Relaxed structures from a DFT study of the reaction Si2Cl6* → SiCl2SiCl3* + Cl* on Ni/Si-terminated NiSi(111) precovered with 5.2 Cl per nm²

They can include metastable forms and reference structures, such as a clean host or a free molecule. Learned potentials proposed many of the starting structures, and made any amorphous part.

A slab (Cl6Ni42Si48), relaxed in rev-vdW-DF2 with the first 51 atoms held:
96
Lattice="12.2077 0 0 -3.6401 9.4845 0 0 0 30" pbc="T T F"
Si 10.925 0.632 6
Si 5.643 3.794 6
Si 0.36 6.955 6
Ni 10.224 2.833 6.214
Ni 4.942 5.995 6.214
Ni -0.341 9.156 6.214
Si 5.426 0.475 6.349
Si 0.144 3.637 6.349
Si 7.069 6.798 6.349
Si 1.746 1.488 6.425
Si 8.671 4.65 6.425
Si 3.389 7.811 6.425
Ni 3.874 2.291 6.56
Ni -1.409 5.453 6.56
Ni 5.516 8.614 6.56
Si 8.455 1.331 6.774
Si 3.172 4.492 6.774
Si -2.11 7.654 6.774
Ni 6.365 2.25 7.511
Ni 1.083 5.412 7.511
Ni 8.008 8.573 7.511
Ni -0.119 1.743 7.78
Ni 6.806 4.905 7.78
Ni 1.523 8.066 7.78
Si 9.998 2.662 8.517
Si 4.716 5.824 8.517
Si -0.567 8.985 8.517
Ni 2.372 1.702 8.731
Ni 9.297 4.863 8.731
Ni 4.015 8.025 8.731
Si 6.102 0.357 8.942
Si 4.499 2.505 8.866
Si 0.82 3.518 8.942
Si -0.783 5.667 8.866
Si 7.745 6.68 8.942
Si 6.142 8.828 8.866
Ni 8.229 1.16 9.077
Ni 2.947 4.321 9.077
Ni -2.336 7.483 9.077
Si 0.603 0.2 9.291
Si 7.528 3.361 9.291
Si 2.246 6.522 9.291
Ni 10.721 1.119 10.028
Ni 5.438 4.28 10.028
Ni 0.156 7.441 10.028
Ni 4.236 0.612 10.296
Ni -1.046 3.773 10.296
Ni 5.879 6.934 10.296
Si 2.147 1.531 11.033
Si 9.072 4.692 11.033
Si 3.789 7.854 11.033
Ni 1.44 3.746 11.177
Ni 8.359 6.926 11.24
Ni 6.717 0.58 11.276
Si 8.856 1.39 11.424
Si 5.163 2.387 11.41
Si 3.572 4.532 11.407
Si -1.703 7.673 11.418
Si 6.801 8.727 11.397
Si -0.105 5.546 11.469
Ni 2.036 6.33 11.548
Ni 0.392 0.05 11.613
Ni 7.321 3.197 11.566
Si -0.305 2.248 11.766
Si 6.613 5.396 11.765
Si 1.308 8.545 11.808
Ni -0.816 9.462 12.563
Ni 4.418 6.254 12.736
Ni 3.289 2.625 12.815
Ni 9.711 3.093 12.802
Ni -1.994 5.742 12.835
Ni 4.958 8.95 12.836
Si 1.316 3.573 13.529
Ni 5.772 2.45 13.585
Si 8.183 6.578 13.578
Ni 7.398 8.768 13.578
Si 6.577 0.237 13.662
Ni 0.478 5.751 13.685
Ni -0.368 1.833 13.913
Ni 6.399 5.026 13.917
Si 2.534 6.654 13.877
Si 7.819 3.203 14.017
Si -1.07 7.5 14.029
Ni 1.058 8.293 14.02
Si 9.637 1.085 14.132
Si 4.258 4.229 14.111
Si -2.696 9.257 14.055
Si 4.171 0.987 14.199
Si -1.037 4.121 14.274
Si 5.802 7.293 14.273
Cl 0.929 1.051 15.842
Cl 7.542 4.248 15.937
Cl 3.673 4.226 16.138
Cl 9.214 1.186 16.194
Cl -1.202 4.279 16.342
Cl 5.402 7.312 16.309
